gaseous ZrCl2(NMe2), name: dichloro(dimethylamido)zirconium / binary-encounter-Bethe (BEB) theory on Hartree-Fock orbitals with an ωB97M-V threshold (remark: not checked against measurements; Hartree-Fock's electronic state may differ from DFT's) / σ_max (total electron-impact ionization): 17.9 Å² / electron energy at which the ionization cross section peaks: 72 eV
gaseous Ru(CO)3(NMe3), name: tricarbonyl(trimethylamine)ruthenium / binary-encounter-Bethe (BEB) theory on Hartree-Fock orbitals with an ωB97M-V threshold (remark: not checked against measurements; Hartree-Fock's electronic state may differ from DFT's) / σ_max (total electron-impact ionization): 23.4 Å² / electron energy at which the ionization cross section peaks: 85 eV
gaseous AlMe3(NMe3), name: trimethyl(trimethylamine)aluminium / binary-encounter-Bethe (BEB) theory on Hartree-Fock orbitals with an ωB97M-V threshold (remark: not checked against measurements) / σ_max (total electron-impact ionization): 22.8 Å² / electron energy at which the ionization cross section peaks: 72 eV
gaseous Mn(allyl)2, name: bis(allyl)manganese / binary-encounter-Bethe (BEB) theory on Hartree-Fock orbitals with an ωB97M-V threshold (remark: not checked against measurements; Hartree-Fock's electronic state may differ from DFT's; a ground state's spin is unsure) / σ_max (total electron-impact ionization): 18.0 Å² / electron energy at which the ionization cross section peaks: 76 eV
gaseous GaCl(NMe2), name: chloro(dimethylamido)gallium / binary-encounter-Bethe (BEB) theory on Hartree-Fock orbitals with an ωB97M-V threshold (remark: not checked against measurements) / σ_max (total electron-impact ionization): 13.6 Å² / electron energy at which the ionization cross section peaks: 74 eV
gaseous PbF, name: lead monofluoride / binary-encounter-Bethe (BEB) theory on Hartree-Fock orbitals with an ωB97M-V threshold (remark: not checked against measurements; too low, as an outer core shell is left out) / σ_max (total electron-impact ionization): 4.87 Å² / electron energy at which the ionization cross section peaks: 68 eV
gaseous InMe2(Me-amd), name: (N,N'-dimethylacetamidinato)dimethylindium / binary-encounter-Bethe (BEB) theory on Hartree-Fock orbitals with an ωB97M-V threshold (remark: not checked against measurements) / σ_max (total electron-impact ionization): 24.2 Å² / electron energy at which the ionization cross section peaks: 76 eV
gaseous InH2(NMe3), name: dihydrido(trimethylamine)indium / binary-encounter-Bethe (BEB) theory on Hartree-Fock orbitals with an ωB97M-V threshold (remark: not checked against measurements) / σ_max (total electron-impact ionization): 15.3 Å² / electron energy at which the ionization cross section peaks: 73 eV